| Crystal | Symmetry | Theory | Remark | net magnetization [μB per atom] |
|---|---|---|---|---|
| Cd3InGaAs2Se2S | Cm, no. 8 | r²SCAN | - | 0.00 |
| NbNS | P213 | r2SCAN+rVV10 | - | 0.00 |
| nitrogen trifluoride | P213, no. 198 | r2SCAN+rVV10 | - | 0.00 |
| Sc3MgC | Pm-3m, no. 221 | r²SCAN | the magnetic order is undecided | 0.19 |